Computed values

Within r2SCAN, MoGeSi in P4/nmm is found to have an average QTAIM atomic volume of Mo of 15.1 Å³, an average QTAIM atomic volume of Ge of 16.6 Å³ and an average QTAIM atomic volume of Si of 13.3 Å³.
Within r2SCAN, Ba₂Au₂HgH₆ in C2/m, no. 12 is found to have an average QTAIM atomic volume of Ba of 27.6 Å³, an average QTAIM atomic volume of Au of 28.6 Å³, an average QTAIM atomic volume of Hg of 34.3 Å³ and an average QTAIM atomic volume of H of 8.3 Å³.
TaPt6Cu in P4/mmm was studied in r2SCAN, where its average QTAIM atomic volume of Ta equals 11.3 Å³, its average QTAIM atomic volume of Pt equals 16.4 Å³ and its average QTAIM atomic volume of Cu equals 10.4 Å³.
Within r2SCAN+rVV10, PbF₄ (lead(IV) fluoride) in I4/mmm, no. 139 is found to have an average QTAIM atomic volume of Pb of 12.9 Å³ and an average QTAIM atomic volume of F of 14.4 Å³.
Within r2SCAN+rVV10, K₃DyBi₂Se₆ in C2/m, no. 12 is found to have an average QTAIM atomic volume of K of 21.4 Å³, an average QTAIM atomic volume of Dy of 16.8 Å³, an average QTAIM atomic volume of Bi of 23.7 Å³ and an average QTAIM atomic volume of Se of 37.5 Å³.
MgNbFeIr in F4̄3m, no. 216 was studied in r2SCAN, where its average QTAIM atomic volume of Mg equals 4.9 Å³, its average QTAIM atomic volume of Nb equals 14.2 Å³, its average QTAIM atomic volume of Fe equals 15.3 Å³ and its average QTAIM atomic volume of Ir equals 25.9 Å³.
TiV₃ in Fm3̄m, no. 225 was studied in r2SCAN, where its average QTAIM atomic volume of Ti equals 12.0 Å³ and its average QTAIM atomic volume of V equals 15.9 Å³.
Within r2SCAN, Sr₃Pd₄P₄ in Pmmm, no. 47 is found to have an average QTAIM atomic volume of Sr of 17.5 Å³, an average QTAIM atomic volume of Pd of 20.6 Å³ and an average QTAIM atomic volume of P of 20.7 Å³.